Computed values

harmonic transition-state theory on rev-vdW-DF2 gives the reaction Si2H6* → 2 SiH3* on Si-terminated tetragonal MoSi2(112) precovered with 16.9 Si per nm² (in-plane cell area 1.24 nm²) (remark: this method missed its lab check on clean surfaces' barriers; the surface itself rearranges; the layer rearranges into a lower form than its reference; the layer has a lower arrangement that the search missed; counts from the reactant's rearranged layer) a log10(k$_1$/s⁻¹), forward step, T = 200 °C of 3.3, a log10(k$_1$/s⁻¹), forward step, T = 300 °C of 4.7, a log10(k$_1$/s⁻¹), forward step, T = 400 °C of 5.8 and a log₁₀(k_−1/s⁻¹), reverse step, per site with θ = 1 for each reacting adsorbate, T = 300 °C of -8.1.

harmonic transition-state theory on RPBE//rev-vdW-DF2 gives the reaction HBr* → Br* + H* on Si/Ti-terminated C54-TiSi2(131) (axes a < b < c) (remark: the saddle is mainly another motion than the bond's breaking; the reactant is unbound in this method, so this means little) a log10(k$_1$/s⁻¹), forward step, T = 200 °C of 13.0, a log10(k$_1$/s⁻¹), forward step, T = 300 °C of 13.1 and a log10(k$_1$/s⁻¹), forward step, T = 400 °C of 13.1.